DFT results

At the r2SCAN+D3(BJ) level, a neutral platinum-on-sulfur antisite defect (site 6 of 6) in HfNbPtS6 in P3m1, no. 156 (36-atom cell) shows an average outward displacement of the defect's nearest neighbors of 0.044 Å and a maximum atomic displacement in the host lattice of 0.117 Å.
At the LDA level, Ir substituting for Sn in delta-AuSn in P63/mmc (1 in 16) shows a density of states N(E) averaged over approximately E_F ± 0.4 eV of 0.418 states/eV per atom.
According to r²SCAN, Mn2AuS4 in Fd-3m, no. 227 has a density of states N(E) averaged over approximately E_F ± 0.4 eV of 0.534 states/eV per atom, a spin polarization near E_F of 18.97 % and a largest local magnetic moment (spin contribution) of 3.290 μB.
At the r²SCAN level, HfZrAu2 in P4mm, no. 99 shows a bulk modulus B_0 of 144 GPa.
At the HISS level, the (010) facet of Ga3Al2N2P3 in Cm, no. 8 (5.3 Å film) shows a calculated bandgap of 1.81 eV.
According to LC-ωPBE, substitutional potassium on the calcium site in titanite-type CaGe2O5 in C2/c, no. 15 (1 in 4) has a calculated largest E_g near the Fermi energy of 8.143 eV, a calculated HOMO-LUMO energy gap ΔE_HL of 8.143 eV, a net μ_spin per cell of 1 μB and a largest local magnetic moment (spin contribution) of 0.829 μB.
According to r2SCAN+rVV10, a neutral phosphorus interstitial in Al5P4Sb in I-4, no. 82 (40-atom cell) has a net μ_spin per cell of 1 μB and a largest local magnetic moment (spin contribution) of 0.271 μB.
At the LDA+U level, BaSrCrNbO6 in F-43m (remark: not the ground state) shows a largest local magnetic moment (spin contribution) of 2.740 μB.